DFT results

Within r2SCAN meta-GGA, CaMnGe3 in P63/mmc, hexagonal is found to have a distance between the nearest manganese and germanium atoms of 2.51 Å and a distance between the nearest calcium and germanium atoms of 3.06 Å.
Within r2SCAN meta-GGA, AgGa(SeO4)2 in C2/m, monoclinic is found to have a distance between the nearest selenium and oxygen atoms of 1.61 Å, a distance between the nearest gallium and oxygen atoms of 1.93 Å and a distance between the nearest silver and oxygen atoms of 2.44 Å.
Within r²SCAN+rVV10, Y2Se in P-3m1, trigonal is found to have a distance between the nearest yttrium and selenium atoms of 2.88 Å.
Within r2SCAN meta-GGA, Rb4PaNp3O12 in C2/m, monoclinic is found to have a distance between the nearest neptunium and oxygen atoms of 2.03 Å, a distance between the nearest protactinium and oxygen atoms of 2.07 Å and a distance between the nearest rubidium and oxygen atoms of 3.05 Å.
ScTiFeCo in F-43m, cubic was studied in r2SCAN meta-GGA, where its distance between the nearest scandium and cobalt atoms equals 2.63 Å, its distance between the nearest scandium and iron atoms equals 2.63 Å and its distance between the nearest titanium and iron atoms equals 2.63 Å.
Within r2SCAN meta-GGA, YHfAg4 in P4/mmm, tetragonal is found to have a distance between the nearest hafnium and silver atoms of 2.90 Å, an Ag–Ag nearest-neighbor distance of 2.91 Å and a distance between the nearest yttrium and silver atoms of 3.04 Å.
Zr4Ni2In5 in P2/m, monoclinic was studied in r2SCAN meta-GGA, where its Ni–Ni nearest-neighbor distance equals 2.49 Å, its distance between the nearest zirconium and nickel atoms equals 2.64 Å, its distance between the nearest nickel and indium atoms equals 2.78 Å and its In–In nearest-neighbor distance equals 2.96 Å.
Ba3Pt2Bi4 in C2/m was studied in r²SCAN+rVV10, where its distance between the nearest platinum and bismuth atoms equals 2.70 Å, its distance between the nearest barium and platinum atoms equals 3.33 Å and its distance between the nearest barium and bismuth atoms equals 3.46 Å.
Within r2SCAN meta-GGA, Mn2RuSe4 in C2/m, monoclinic is found to have a distance between the nearest ruthenium and selenium atoms of 2.50 Å and a distance between the nearest manganese and selenium atoms of 2.55 Å.
Within r2SCAN meta-GGA, Sc8Zn2In in C2/m is found to have a distance between the nearest scandium and zinc atoms of 2.76 Å and a distance between the nearest scandium and indium atoms of 2.99 Å.
Within r2SCAN meta-GGA, Pd12PtSn3 in P4/mmm, tetragonal is found to have a distance between the nearest palladium and tin atoms of 2.78 Å, a Pd–Pd nearest-neighbor distance of 2.79 Å and a distance between the nearest palladium and platinum atoms of 2.79 Å.
NaMgAsO4 in I-4, tetragonal was studied in r2SCAN meta-GGA, where its distance between the nearest arsenic and oxygen atoms equals 1.69 Å, its distance between the nearest magnesium and oxygen atoms equals 1.96 Å and its distance between the nearest sodium and oxygen atoms equals 2.35 Å.
Within r²SCAN+rVV10, SrCaBr4 in P2/m is found to have a distance between the nearest calcium and bromine atoms of 2.89 Å and a distance between the nearest strontium and bromine atoms of 3.03 Å.
Within r2SCAN meta-GGA, CaVSeO6 in P-31c, trigonal is found to have a distance between the nearest selenium and oxygen atoms of 1.81 Å, a distance between the nearest vanadium and oxygen atoms of 1.91 Å and a distance between the nearest calcium and oxygen atoms of 2.40 Å.
Within r2SCAN meta-GGA, Y4Rh2Ir in R-3m, rhombohedral is found to have a distance between the nearest yttrium and rhodium atoms of 2.93 Å and a distance between the nearest yttrium and iridium atoms of 2.94 Å.
Within r²SCAN+U, Rb2KPuF6 in P21/c, monoclinic is found to have a distance between the nearest plutonium and fluorine atoms of 2.28 Å, a distance between the nearest potassium and fluorine atoms of 2.59 Å and a distance between the nearest rubidium and fluorine atoms of 2.80 Å.
Within r2SCAN meta-GGA, Cu2B2SeS3 in C2, monoclinic is found to have a distance between the nearest boron and sulfur atoms of 1.95 Å, a distance between the nearest boron and selenium atoms of 2.08 Å and a distance between the nearest copper and sulfur atoms of 2.25 Å.
Within r²SCAN+rVV10, LaAgBr4 in C2/m, monoclinic is found to have a distance between the nearest silver and bromine atoms of 2.88 Å and a distance between the nearest lanthanum and bromine atoms of 2.90 Å.
Ta2NbMo8 in C2/m, monoclinic was studied in r2SCAN meta-GGA, where its Mo–Mo nearest-neighbor distance equals 2.73 Å, its distance between the nearest niobium and molybdenum atoms equals 2.75 Å and its distance between the nearest tantalum and molybdenum atoms equals 2.76 Å.
Within r2SCAN meta-GGA, Sc2Hf5Zr5 in C2/m is found to have a Hf–Hf nearest-neighbor distance of 3.13 Å, a distance between the nearest hafnium and zirconium atoms of 3.15 Å, a Zr–Zr nearest-neighbor distance of 3.15 Å and a distance between the nearest scandium and zirconium atoms of 3.18 Å.
Fe3Ge2 in R-3m was studied in r2SCAN meta-GGA, where its Fe–Fe nearest-neighbor distance equals 2.48 Å and its distance between the nearest iron and germanium atoms equals 2.49 Å.
Sr3Pd2Sn7 in Cmmm, orthorhombic was studied in r2SCAN meta-GGA, where its distance between the nearest palladium and tin atoms equals 2.63 Å and its distance between the nearest strontium and tin atoms equals 3.35 Å.
Within r2SCAN meta-GGA, Li2CePaSe4 in P2/m, monoclinic is found to have a distance between the nearest lithium and selenium atoms of 2.84 Å, a distance between the nearest protactinium and selenium atoms of 2.90 Å and a distance between the nearest cerium and selenium atoms of 2.97 Å.
Fe6IrSi in P4/mmm, tetragonal was studied in r2SCAN meta-GGA, where its Fe–Fe nearest-neighbor distance equals 2.49 Å, its distance between the nearest iron and silicon atoms equals 2.49 Å and its distance between the nearest iron and iridium atoms equals 2.52 Å.